Calculated properties

Q: What does r²SCAN ΔSCF on r²SCAN+rVV10 geometries give for an N atom (bonded to 2 H and N) of intact adsorbed N2H4 on (101) facet of SiO2 in the α-cristobalite phase capped with 4.9 F per nm² (coverage 0.61 per nm²) (remark: its lab check passed, but had no case like this)?
A: The N 1s binding energy (referenced to the vacuum level of the adsorbate-free surface, calibrated to one measured line) is 407.21 eV.

Task: estimate the r²SCAN ΔSCF on r²SCAN+rVV10 geometries result for an N atom (bonded to 2 C and Ta, and to Hf of the surface) of intact adsorbed Ta(NMe2)5 on amorphous HfO2 surface at a coverage of 6.7 OH per nm² (coverage 0.84 per nm²) (remark: its lab check passed, but had no case like this; one small patch, and a learned potential made the glass; a bond of the surface opens).
Answer: N 1s binding energy (referenced to the vacuum level of the adsorbate-free surface, calibrated to one measured line) 402.59 eV

Q: What does HSE06 ΔSCF on r²SCAN+rVV10 geometries give for an N atom (bonded to 2 C and Si, and to Al of the surface) of intact adsorbed SiMe3(NMe2) on AlN(0001) with 0.75 F per top-layer Al atom (coverage 1.00 per nm²) (remark: its lab check passed, but had no case like this; the slab has an unscreened polarization field; the slab's own field lowers the top's lines by roughly 0.55 eV against the substrate's; a bond of the surface opens)?
A: The N 1s binding energy (referenced to the vacuum level of the adsorbate-free surface, calibrated to one measured line) is 405.66 eV and the nitrogen 1s core-electron binding energy shift (ΔCEBE) from the same level in the substrate is 2.18 eV.

Q: What does PBEsol ΔSCF on r²SCAN+rVV10 geometries give for an N atom (in C2H6N; bonded to 2 C, and to Ti of the surface) of the adsorbed product of the step Zr(NMe2)4 → Zr(NMe2)3* + NMe2* on bare TiN(100) surface (coverage 0.86 per nm²) (remark: its lab check passed, but had no case like this; the program warned about the relaxation's electronic state; the product may have lower forms; the hole is probably overscreened in this small cell)?
A: The N 1s core-level binding energy (CLBE, Fermi-level reference, aligned to one measured peak) is 398.06 eV and the nitrogen 1s core-electron binding energy shift (ΔCEBE) from the same level in the substrate is 0.62 eV.

Task: estimate the PBEsol ΔSCF on r²SCAN+rVV10 geometries result for a surface N atom (bonded to 2 Si, and to Al of the adsorbate; 0.2 Å below the adsorbate-free surface's top heavy atom; N-Si 1.65 to 1.72 Å, N-adsorbate Al 2.21 Å) beside the adsorbed product of the step AlMe2(OiPr) → AlMe(OiPr)* + Me* on bare β-Si3N4(0001) (coverage 0.67 per nm²) (remark: its lab check passed, but had no case like this; the surface is metastable, as it has a lower form; the product may have lower forms).
Answer: N 1s binding energy (referenced to the vacuum level of the adsorbate-free surface, calibrated to one measured line) 402.92 eV and nitrogen 1s core-electron binding energy shift (ΔCEBE) from the same level in the substrate 0.11 eV

Q: What does HSE06 ΔSCF on r²SCAN+rVV10 geometries give for an N atom (in a molecule with no bond to the surface; bonded to 3 C; one of 2 alike) of intact adsorbed 1,3-dimethylimidazol-2-ylidene on Si(100)-(2×1):H,OH with one of each on every dimer and all OH along the same edge of the row (coverage 0.85 per nm²) (remark: the surface is metastable, as it has a lower form; at best metastable, as a reacted form is lower; less sure, as electrons probably drifted into a level that the hole pulls down)?
A: The N 1s binding energy (referenced to the vacuum level of the adsorbate-free surface, calibrated to one measured line) is 406.10 eV.

Task: estimate the PBEsol ΔSCF on r²SCAN+rVV10 geometries result for an N atom (in C6H18N3Sn; bonded to 2 C and Sn; one of 2 alike) of reacted Sn(NMe2)4 (split into C6H18N3Sn (on Cu) and C2H6N (on Cu)) on pristine Cu(100) (coverage 0.99 per nm²) (remark: its lab check passed, but had no case like this; other products may be lower).
Answer: N 1s core-level binding energy (CLBE, Fermi-level reference, aligned to one measured peak) 397.71 eV